Calculated properties

compound, space group, case, functional, remark, formation energy from the elements [eV atom⁻¹], experiment
vanadium molybdenum nitride VMoN2, R-3m, -, DFT-PBEsol, -, -0.74, -
intermetallic W2IrAg, Pmm2, -, DFT-PBEsol, doubtful: it includes the strain energy of another functional's geometry, 0.23, -
intermetallic Pt3Zn3Sn2, Pmm2, -, PET-MAD-S 1.6 (machine-learned potential), -, -0.30, -
Cu2InAlO4, P-31m, -, SevenNet-l3i5 (machine-learned potential), -, -1.57, -
silver gallium selenide AgGaSe2, P3m1, -, DFT-PBE, -, -0.34, "AgGaSe2 (I-42d): formation enthalpy -239.4 kJ/mol (298 K, EMF)"
hafnium germanide HfGe, Cmcm, -, PET-OMat-S (machine-learned potential), -, -0.49, -
SnSiO4, P-3m1, -, DFT-PBEsol, -, -1.90, -
CsNbO3, Pm-3m, -, DFT-PBEsol, doubtful: it includes the strain energy of another functional's geometry, -2.36, -
hafnium zirconium niobium silicide Hf2ZrNbSi4, Pmm2, -, PET-OMat-S (machine-learned potential), -, -0.46, -
cesium copper iodide CsCuI3, P63/mmc, -, PBEsol+D3(BJ), doubtful: it includes the strain energy of another functional's geometry, -0.95, -
K4AsF, R-3m, -, DFT-PBE, -, -1.10, -
tantalum tungsten molybdenum phosphide Ta2WMoP4, Pm, -, PET-OMat-S (machine-learned potential), -, -0.62, -
Gd2SnSi2, P4/mbm, -, PBE+U, -, -0.64, -
Ba2SbTaO6, P4/mmm, -, SevenNet-0 (machine-learned potential), -, -2.51, -
HfSnTe4, P-4m2, -, MACE-MPA-0 (machine-learned potential), doubtful, -0.32, -
lanthanum yttrium lutetium oxide La2YLuO6, Pm, -, DFT-PBE, doubtful: it includes the strain energy of another functional's geometry, -3.42, -
intermetallic NbRuCo2, P4/mmm, -, DFT-PBE, -, -0.16, -
In2AlP3, P3m1, -, DFT (r2SCAN), doubtful: it includes the strain energy of another functional's geometry, -0.47, -
Ge2CO6, C222, -, DFT-PBEsol, -, -1.34, -
cubic RbGeI3, -, -, DFT (r2SCAN), -, -0.98, -
intermetallic Ag2Cu7Sn2Bi, P3m1, -, SevenNet-l3i5 (machine-learned potential), doubtful: it relaxed to a cell whose proportions differ from the given one's by over 8%, 0.11, -
zirconium rhodium boride ZrRh3B2, P6/mmm, -, optB88-vdW, doubtful: it includes the strain energy of another functional's geometry, -0.60, -
YGa2Al3N6, Cm, -, MACE-MPA-0 (machine-learned potential), -, -1.14, -
RbZn2AsSe, I-4m2, -, DFT-PBE, -, -0.45, -
Cd2SiO4, Pbam, -, SevenNet-l3i5 (machine-learned potential), -, -1.63, -
intermetallic MnFe2Ni9, P-3m1, -, RPBE, doubtful: it includes the strain energy of another functional's geometry, -0.12, -
niobium tungsten telluride NbWTe4, -, nanosheet, SevenNet-l3i5 (machine-learned potential), -, -0.27, -
RbCeOSe, Pmm2, -, DFT-PBEsol, -, -1.82, -
intermetallic PtCuAl3, P-3m1, -, DFT-PBEsol, doubtful: it includes the strain energy of another functional's geometry, -0.61, -
rock-salt GeS, Fm-3m, -, SCAN, doubtful: it includes the strain energy of another functional's geometry, -0.23, "GeS (orthorhombic, Pnma): formation enthalpy -69 kJ/mol"
Mn4Hg3Pd, Im-3m, -, DFT (r2SCAN), doubtful: it includes the strain energy of another functional's geometry, 0.01, -
In2NSb, P4/mmm, -, DFT-PBEsol, -, 0.77, -